First-principles data

TaWSe2Te2 (P3m1) / PBE+D3(BJ) / heat of formation: -0.40 eV per atom
In2Ga2SbAs3 (R3m) / PBEsol / heat of formation: -0.16 eV per atom
ZrSeTe (P3m1) / LDA / heat of formation: -1.16 eV per atom
ordered W2Ga0.5Al0.5C (P-6m2) / PBEsol / heat of formation: -0.01 eV per atom
CuTa (C2/m) / PBE / heat of formation: 0.25 eV per atom
AlGaZnSe4 (I-4) / r2SCAN+D4 (remark: doubtful: it includes the strain energy of another functional's geometry) / heat of formation: -0.87 eV per atom
ZnSnO2 (P4mm) / PBEsol+D3(BJ) (remark: doubtful: it includes the strain energy of another functional's geometry) / heat of formation: -1.15 eV per atom
V3MoW2Si3 (I4mm) / PET-MAD-S 1.6 (machine-learned potential) / heat of formation: -0.22 eV per atom
WTa3Se8 (Imm2) / SevenNet-0 (machine-learned potential) (remark: doubtful: it includes the strain energy of another functional's geometry) / heat of formation: -0.75 eV per atom
Sr4Fe6O13 (Fmm2) / PBE+U / heat of formation: -2.21 eV per atom
CdBa3P2O (P4/mmm) / PBE / heat of formation: -1.21 eV per atom
ordered PbS0.4Se0.2Te0.4 (R3m) / LDA / heat of formation: -0.37 eV per atom